First-principles data

At the the RPA on the rivals' mixture (on r2SCAN's orbitals) level, ZrGe2O6 (P-31m) shows a RPA energy relative to competing phases of 50 meV/atom.

According to the RPA on the rivals' mixture (on r2SCAN's orbitals), Ti7TaN8 (Fm-3m, no. 225) has a RPA energy relative to competing phases of 16 meV/atom.

At the the RPA on the rivals' mixture (on r2SCAN's orbitals) level, Li2Cd2O3 (R-3m, no. 166) shows a RPA energy relative to competing phases of -1 meV/atom.

According to the RPA on the rivals' mixture (on r2SCAN's orbitals), ordered Mg0.25Cd0.75Te (Amm2, no. 38) has a RPA energy relative to competing phases of 3 meV/atom.